## Th4AuAs3 in R-3m
r2SCAN+rVV10 results
bulk modulus: 104 GPa

## tetragonal AgSiTe2 in P4/nmm
r2SCAN+rVV10 results
density: 6.70 g/cm³
energy above competing phases: 175 meV/atom
cohesive energy: 3.16 eV/atom
states at Fermi level: 0.42 per eV per atom

## hexagonal FeTiGe in P-62m, j: 0.6, double counting: fixed, bands: r2scan, kelvin: 600
r2SCAN+DMFT at 600 K with J = 0.6 eV and a fixed double counting, paramagnetic results
paramagnet's gap by DMFT: 0.0 eV
paramagnet's largest lasting local moment along one axis by DMFT: 0.68 μB
largest instantaneous local moment along one axis by DMFT: 1.75 μB

## monoclinic In6Ba8O17 in C2/m
GW (G0W0@r2SCAN) results
calculated band gap: 2.1 eV

## Lu2Cd(NO3)8 in I-4
DFT-HSE06 results
calculated least direct gap: 5.47 eV
density: 2.45 g/cm³
energy above competing phases: 22 meV/atom

## trigonal RuTi4Ge in P3m1
DFT-r2SCAN results
net moment: 0.3 μB/atom

## orthorhombic Cu3SiO5 in Cmc2_1
DFT-r2SCAN results
largest atomic moment: 0.62 μB
magnetisation: 0.00 T
lead of parallel spins over the best other order: -48 meV per magnetic atom

## hexagonal Mn3Ti3Si2As in P-62m
DFT-r2SCAN results
largest atomic moment: 3.28 μB
magnetisation: 0.72 T
size of the spin polarisation at Fermi level: 45 %
lead of parallel spins over the best other order: 73 meV per magnetic atom